r2SCAN predicts that monoclinic Ca₂SiS₄ in P2₁/m, monoclinic has a distance to the next valence band of 0.39 eV.
r2SCAN gives orthorhombic Ca-Y-Cu compound CaYCu₂ in Amm2, orthorhombic an elastic constant (C11) of 75.6 GPa, an elastic constant (C12) of 50.3 GPa, an elastic constant (C13) of 52.3 GPa, an elastic constant (C22) of 65.0 GPa, an elastic constant (C23) of 40.0 GPa and an elastic constant (C33) of 55.5 GPa.
r2SCAN shifted to the HSE06 gap gives tetragonal BiOSe in I4/mmm, tetragonal a refractive index at 589 nm (across c) of 3.15 and a refractive index at 589 nm (along c) of 3.54.
r2SCAN gives tetragonal Ca₂Pd₃SnGe₄ (calcium palladium tin germanide) in P4̄m2, tetragonal a states at the Fermi level of 0.33 per eV per atom.